We ran r2SCAN on Li4SrBi2 (space group R-3m) and found that its energy of formation is -0.80 eV/atom.
When CaCuScTe2Se (space group Cmcm) is calculated with r2SCAN, the field gradient Vzz (Ca) is -0.67 ×10²¹ V/m², the field gradient's asymmetry (Ca) is 0.54, the quadrupole coupling size (Ca) is 0.661 MHz, the highest NQR line (Ca) is 0.137 MHz, the field gradient Vzz (Cu) is -0.42 ×10²¹ V/m² and the field gradient's asymmetry (Cu) is 0.27.